Task: estimate the HSE12s result for the (0001) surface of Ti3W4 (R-3m) (19.0 Å film).
Answer: WF 4.44 eV

Q: What does hybrid DFT (HSE06) give for the Mg5IrPd4(110) surface (P4/mmm) (9.0 Å film)?
A: The WF is 4.11 eV.

Q: What does DFT-LDA give for the (101) surface of Ti2WSi2 (P4/mbm) (10.6 Å film)?
A: The WF is 4.21 eV.

Q: What does DFT (r2SCAN) give for the CaZn(11-20) surface (R-3m) (10.9 Å film)?
A: The WF is 3.25 eV.

Task: estimate the DFT (r2SCAN) result for the (100) surface of Hf3Si (I4/mmm) (4.1 Å film).
Answer: WF 3.87 eV

Task: estimate the r²SCAN+D3(BJ)+SOC result for a sheet of NbSn2PtS8 (P2/m) (2 layers) (remark: doubtful).
Answer: WF 5.66 eV

Task: estimate the r²SCAN+rVV10 result for the Mn4GeS8(001) surface (F-43m) (4.6 Å film).
Answer: WF 5.44 eV

In experiments on MnO2 (β, P42/mnm), the work function is 5.38 eV (pyrolytic, n-type, high vacuum after heat treatment).
Task: estimate the DFT (PBEsol) result for the (001) surface of MnO2 (Fd-3m) (6.0 Å film) (remark: not the ground state).
Answer: WF 5.67 eV

Q: What does hybrid DFT (HSE06) give for the (010) facet of LiO3 (lithium ozonide) (Imm2) (9.9 Å film)?
A: The WF is 6.79 eV.

Q: What does r²SCAN+rVV10 give for the Ni3Al2(100) surface (Fdd2) (8.4 Å film)?
A: The WF is 4.86 eV.

Q: What does DFT (PBEsol) give for the CrAl4(101) surface (I4/m) (12.1 Å film)?
A: The WF is 4.26 eV.

Q: What does hybrid DFT (HSE06) give for the (100) surface of MgNi6In5 (C2/m) (6.5 Å film)?
A: The WF is 4.51 eV.

Task: estimate the hybrid DFT (HSE06) result for the (10-10) facet of kotulskite (palladium monotelluride) (P63/mmc) (14.4 Å film).
Answer: WF 4.97 eV

Task: estimate the AM05 result for the TaRh2Ni(100) surface (I4/mmm) (3.9 Å film).
Answer: WF 4.42 eV

Task: estimate the DFT (PBEsol) result for the LiScPdSn(110) surface (F-43m) (9.1 Å film).
Answer: WF 3.02 eV

Task: estimate the DFT (r2SCAN) result for the (11-20) surface of Sc2SbTe (P63/mmc) (6.1 Å film).
Answer: WF 3.86 eV

Task: estimate the DFT (PBEsol) result for the MoPt4(100) surface (I4/m) (9.3 Å film).
Answer: WF 5.36 eV

Task: estimate the vdW-DF3-opt2 result for the Mg3WN3(001) surface (Cmcm) (8.9 Å film).
Answer: WF 3.53 eV

Q: What does r²SCAN+D3(BJ)-ATM give for the Ag3SiTe4(100) surface (I-42m) (15.4 Å film)?
A: The WF is 4.50 eV.

Task: estimate the DFT (r2SCAN) result for the In2GaTe2Se(100) surface (I4mm) (6.3 Å film).
Answer: WF 4.58 eV

Q: What does HISS give for the (100) surface of VRh2Pt (Ama2) (4.3 Å film)?
A: The WF is 5.25 eV.

Q: What does DFT (r2SCAN) give for the (100) surface of BaAu (Pnma) (8.3 Å film)?
A: The WF is 2.02 eV.

Q: What does hybrid DFT (HSE06) give for the Pt4B(0001) surface (R-3m) (21.0 Å film)?
A: The WF is 5.59 eV.

Q: What does BEEF-vdW give for the (010) surface of Ca3Pd2Sn3 (C2/m) (6.9 Å film)?
A: The WF is 3.97 eV.

Task: estimate the hybrid DFT (HSE06) result for the FeBi2(101) surface (I4/mcm) (6.5 Å film) (remark: doubtful).
Answer: WF 4.18 eV

Task: estimate the hybrid DFT (HSE06) result for the Ti2PdSi2(100) surface (P4/mbm) (9.3 Å film).
Answer: WF 3.69 eV

Experiment gives CeC2 (I4/mmm) a work function of 2.49 eV.
Q: What does DFT (r2SCAN) give for the (110) surface of tetragonal CeC2 (I4/mmm) (13.1 Å film)?
A: The WF is 2.50 eV.

Q: What does r²SCAN+SOC give for the (100) surface of BaCu2Si (Pmmn) (4.2 Å film)?
A: The WF is 2.93 eV.

Q: What does vdW-DF3-opt1 give for a (110) film of Ta3NbMn2 (about 9 Å thick ({110} on the underlying cubic axes))?
A: The WF is 4.68 eV.

Task: estimate the DFT (PBEsol) result for the inverse Heusler Mn2FeAl(110) surface (F-43m) (8.0 Å film) (remark: doubtful).
Answer: WF 4.97 eV

Q: What does hybrid DFT (HSE06) give for the YPt2Ge(110) surface (Pnma) (7.6 Å film)?
A: The WF is 4.25 eV.

Task: estimate the hybrid DFT (HSE06) result for the AuCuZn2(100) surface (Pmmn) (6.6 Å film).
Answer: WF 4.60 eV